DFT results

Rb2KMg2H7 [I4/mmm]
functional: r2SCAN
electron density of states mass: 2.6 m_e
effective density of conduction states at 300 K: 1e+20 per cm³
distance to the next conduction band: 0.72 eV
hole mass: 1.3 m_e
hole density of states mass: 3.1 m_e
effective density of valence states at 300 K: 1.4e+20 per cm³

CuAlCr4Se8 [F-43m]
functional: r2SCAN + spin-orbit coupling
spin magnetisation: 0.48 T

BiSb3O9 [P2_1/m]
functional: r2SCAN
nearest neighbours (Sb–O): 1.88 Å
nearest neighbours (Bi–O): 2.34 Å

Cu4TiSe4 [I-42m]
functional: r2SCAN
mean Bader charge (Cu): 0.38 e
mean Bader charge (Ti): 1.55 e
mean Bader charge (Se): -0.77 e

Th(SO4)(TeO3) [P2_1/c]
functional: r2SCAN shifted to the HSE06 gap
refractive index at 589 nm (nearly perpendicular to the ab plane): 1.84
refractive index at 589 nm (along b): 1.88
refractive index at 589 nm (at 4° from a): 1.90

HfNbSe4 [P2/m]
functional: r2SCAN+rVV10
nearest neighbours (Nb–Se): 2.61 Å
nearest neighbours (Hf–Se): 2.65 Å

Rb2CuMnSe4 [Fddd]
functional: r2SCAN+rVV10
volume: 28.2 Å³/atom

cotunnite-type MnF2
functional: r2SCAN+U shifted to the HSE06 gap
onset of direct absorption at 1 per μm: 6.45 eV
calculated onset above band gap: 1.00 eV
onset of direct absorption at 10 per μm: 7.42 eV
direct absorption at 589 nm: 0.00 per μm
efficiency of an ideal solar cell 0.5 μm thick by direct absorption: 0.0 %

Ce4Si3S12 [R3c]
functional: r2SCAN shifted to the HSE06 gap
refractive index at 589 nm (across c): 2.35
refractive index at 589 nm (along c): 2.38

Cu2AgAl2 [P4/mbm]
functional: r2SCAN
field gradient Vzz (Al): 2.72 ×10²¹ V/m²
field gradient's asymmetry (Al): 0.32
quadrupole coupling size (Al): 9.65 MHz
highest NQR line (Al): 2.84 MHz

Na3Ca(CO3)(PO4) [P2_1/m]
functional: HSE06
calculated least direct gap: 6.22 eV
calculated band gap with spin-orbit coupling: 6.20 eV

ScNiRuSi2 [I-4m2]
functional: r2SCAN
electrons per atom (filled shells, Sc 3d): 1.8
band centre from the Fermi level (filled shells, Sc 3d): -2.26 eV
electrons per atom (filled shells, Ni 3d): 8.8
band centre from the Fermi level (filled shells, Ni 3d): -2.58 eV
electrons per atom (filled shells, Ru 4d): 7.6
band centre from the Fermi level (filled shells, Ru 4d): -3.02 eV